Computed values

Calculations on Li on Ca's site in CaZr2TeO8 (Cmmm) with r2SCAN with HSE06 band edges yield a ZPL position for electron capture by a center of charge 0 of 3.12 eV, a reorganization energy for electron capture by the q = 0 defect of 1.75 eV, an average phonon energy ⟨ħω⟩ for electron trapping at a defect of charge 0 of 54 meV, a lower limit of the Huang-Rhys parameter for electron capture at q = 0 of 32.2, a classical ΔE_b for nonradiative electron capture at charge 0 of 0.27 eV and an emission maximum assuming radiative electron capture by a center of charge 0 of 1.37 eV.

Calculations on a neutral vacant Ni site in tetragonal LaNi2Si2 (I4/mmm) (Ni-rich) with r²SCAN yield an energy of formation of 1.63 eV.

With HSE, we obtain for a Be-for-Si substitution paired with a Cl-for-C substitution in 4H-silicon carbide (P6_3mc) a (+/0) CTL above the VBM of 2.61 eV, a (+/0) CTL below the CBM of 0.53 eV, a (0/−) CTL above the VBM of 2.84 eV and a (0/−) CTL below the CBM of 0.30 eV.

Calculations on a dilute Cu impurity in orthorhombic La2Rh3Sn5 (Ibam) with r²SCAN (remark: it replaces Rh) yield a solution enthalpy at the solid solubility limit of -0.05 eV and a ΔV of 1.0 Å³ per solute atom.